{"formula": "Zr2As2O9", "sg": "Cmcm, #63", "xc": "r²SCAN", "magnetic moment [μB/atom]": 0.00}
{"formula": "LiBeN", "sg": "F-43m", "xc": "r²SCAN", "magnetic moment [μB/atom]": 0.00}
{"formula": "BaMg2AlSb3", "sg": "C2/m, #12", "xc": "r²SCAN+rVV10", "magnetic moment [μB/atom]": 0.00}
{"formula": "BaHfSbP", "sg": "P4/nmm, #129", "xc": "r²SCAN+rVV10", "magnetic moment [μB/atom]": 0.00}
{"formula": "Sc3Nb2Si3", "sg": "P63/mcm, #193", "xc": "GGA-PBEsol", "magnetic moment [μB/atom]": 0.00}
{"formula": "sodium ferrate(VI)", "sg": "Fd-3m, #227", "xc": "r²SCAN+U", "magnetic moment [μB/atom]": 0.00}
{"formula": "Ti4VN5", "sg": "I4/m", "xc": "r²SCAN", "magnetic moment [μB/atom]": 0.00}
{"formula": "HP1-silicon(IV) sulfide", "sg": "P21/c, #14", "xc": "r²SCAN", "magnetic moment [μB/atom]": 0.00}
{"formula": "MnFe3SiSe2Cl2", "sg": "P3m1, #156", "xc": "r²SCAN", "remark": "the magnetic order is undecided", "magnetic moment [μB/atom]": 1.32}
{"formula": "ordered Ga0.25Al0.75N", "sg": "Pmn21, #31", "xc": "r²SCAN", "magnetic moment [μB/atom]": 0.00}
{"formula": "Ba3Bi2Al2O3", "sg": "R32, #155", "xc": "r²SCAN", "magnetic moment [μB/atom]": 0.00}
{"formula": "Mo3Te2O15", "sg": "Cc, #9", "xc": "r²SCAN", "magnetic moment [μB/atom]": 0.00}
{"formula": "W2Tc6ZnSi15", "sg": "I4mm, #107", "xc": "r²SCAN", "magnetic moment [μB/atom]": 0.00}
{"formula": "TiCuSn", "sg": "P63mc", "xc": "r²SCAN", "remark": "the magnetic order is undecided", "magnetic moment [μB/atom]": 0.00}
{"formula": "zinc antimony nitride", "sg": "Imm2, #44", "xc": "r²SCAN+rVV10", "magnetic moment [μB/atom]": 0.00}
{"formula": "ordered Na0.4Li1.6O", "sg": "I4/mmm, #139", "xc": "r²SCAN", "magnetic moment [μB/atom]": 0.00}